First-principles data

[GGA-PBE] magnesium zinc selenide MgZnSe2 (P3m1, trigonal): m_e* = 0.13 m0
[PW91] In2SeTe (R3m, rhombohedral), freestanding sheet, number of layers: 2: m_e* = 0.14 m0
[GGA-PBEsol] Be6S5Te (Cm, monoclinic) (remark: doubtful): m_e* = 0.35 m0
[rev-vdW-DF2] indium aluminum selenide In3AlSe4 (P3m1, trigonal): m_e* = 0.10 m0
[optB88-vdW] HfSSe (P2/m), sheet, 1 layer: m_e* = 0.32 m0
[PBE+U] copper silver oxide Cu3AgO2 (R-3m, rhombohedral) (remark: doubtful: it relaxed to a cell whose proportions differ from the given one's by over 8%): m_e* = 3.89 m0
[PBE+D3(BJ)] PtS2Se2Sn (Pm, monoclinic) (remark: doubtful: the gap is so narrow that the bands may be inverted): m_e* = 0.66 m0
[GGA-PBE] KNaPt4S3Se3 (Cm, monoclinic) (remark: doubtful): m_e* = 0.40 m0
[rev-vdW-DF2] GeS3Se3Sn2 (Cm, monoclinic): m_e* = 0.32 m0
[SCAN] scandium bismuth oxide Sc3BiO6 (R3, rhombohedral): m_e* = 1.23 m0
[GGA-PBE] Mg4O8SiSn (F-43m, cubic): m_e* = 0.31 m0
[vdW-DF-cx] scandium aluminum indium nitride ScAl4InN6 (Cm, monoclinic): m_e* = 0.68 m0
[GGA-PBE] As3O14PSi2 (P1, triclinic): m_e* = 0.51 m0
[GGA-PBEsol] CdCl3IRb2 (Immm, orthorhombic): m_e* = 0.48 m0
[PBE+D3(BJ)] gold bromide AuBr (P4_2/ncm, tetragonal), freestanding sheet, number of layers: 4: m_e* = 0.62 m0
[GGA-PBE] GeO4Zr (Cmmm, orthorhombic): m_e* = 0.37 m0
[r²SCAN+D4] gamma-GaSe (R3m), sheet, 3 layers: m_e* = 0.15 m0
[GGA-PBEsol] tin oxide Sn3O4 (P4_2/mbc, tetragonal): m_e* = 0.30 m0
[PBE+D3(BJ)] tin platinum sulfide SnPt3S8 (P-3m1, trigonal), freestanding sheet, layer number N = 1 (remark: doubtful): m_e* = 0.46 m0
[PBE+D3(BJ)] tungsten molybdenum telluride WMoTe4 (Cm, monoclinic) (remark: doubtful): m_e* = 0.46 m0
[mBJ] B2O12Rb3Ta3 (P-62m, hexagonal): m_e* = 0.72 m0
[PBE+D3(BJ)] Ga2SeTe (P3m1, trigonal): m_e* = 0.08 m0
[GGA-PBEsol] indium aluminum gallium sulfide In2AlGaS6 (R3, rhombohedral): m_e* = 0.11 m0
[mBJ] Sc2In2AlGaN6 (Cm): m_e* = 0.27 m0